Computed values

| Formula | Case | Functional | Remark | Result |
|---|---|---|---|---|
| α-cristobalite SiO₂(101) with 4.9 Q3 silanols (single Si-OH) per nm² | reaction O-H* + SbI3 → O-SbI2* + HI (first ligand exchange), lateral cell area of 1.63 nm² | transition-state theory on r2SCAN+rVV10 | this method missed its lab check on barriers; a higher saddle may lie on the way; the products lie above the transition state | log10 of the rate of crossing the barrier in s⁻¹ (from the gas at 1 Torr, per free site, 100 °C) -1.9; log10 of the rate of crossing the barrier in s⁻¹ (from the gas at 1 Torr, per free site, 200 °C) -1.7; log10 of the rate of crossing the barrier in s⁻¹ (from the gas at 1 Torr, per free site, 300 °C) -1.5; log10 of the rate of crossing the barrier in s⁻¹ (from the gas at 1 Torr, per free site, 400 °C) -1.3; log10 of the rate constant of crossing the barrier in s⁻¹ (from the adsorbed state, 100 °C) 1.4; log10 of the rate constant of crossing the barrier in s⁻¹ (from the adsorbed state, 200 °C) 3.6 |
| Ge(110), with one F on each top Ge atom | etch step (*Ge)(*GeF)2GeF + HCl(g) → (*Ge)(*GeF)GeClF + *GeHF (HCl breaking the Ge-Ge chain bond), 1.36 nm² cell | transition-state theory on RPBE//r2SCAN+rVV10 | r2SCAN+rVV10 missed its lab check on barriers | log10 of the rate of crossing the barrier in s⁻¹ (from the gas at 1 Torr, per free site, 25 °C) -30.9; log10 of the rate of crossing the barrier in s⁻¹ (from the gas at 1 Torr, per free site, 250 °C) -16.5; log10 of the rate of crossing the barrier in s⁻¹ (from the gas at 1 Torr, per free site, 600 °C) -8.7 |